Q: What does PBEsol give for a beryllium substitutional on germanium in rutile GeO2 (1 in 8) (remark: doubtful)?
A: The energy of substitution is 2.79 eV.

Q: What does r2SCAN+D3(BJ)-ATM give for an indium substitutional on gallium in orthorhombic ordered Ga0.25Al0.75P0.25As0.75 [No. 25] (1 in 4)?
A: The energy of substitution is 0.23 eV.

Q: What does PET-OMat-S (machine-learned potential) give for a bismuth substitutional on tantalum in wolframite-type ScTaO4 [No. 13] (1 in 4)?
A: The energy of substitution is 7.69 eV.

Task: estimate the r2SCAN result for an yttrium substitutional on barium (10-fold site) in tetragonal Ba3AlO5 [No. 140] (1 in 24).
Answer: energy of substitution -2.75 eV